{"formula": "LiCa3NbN4", "sg": "P-1", "case": "gap: HSE06, wavelength: 800, thickness: 500", "xc": "r²SCAN with independent particles and HSE06's gap, at 800 nm", "refractive index n at 800 nm (below the direct band gap)": 2.37, "Δn at 800 nm (for hν < direct E_g)": 0.128}
{"formula": "Ag5Au3S4", "sg": "R-3m", "case": "gap: HSE06, wavelength: 800, thickness: 500", "xc": "r²SCAN with independent particles and HSE06's gap, at 800 nm", "refractive index n at 800 nm (below the direct band gap)": 3.12, "Δn at 800 nm (for hν < direct E_g)": 0.000}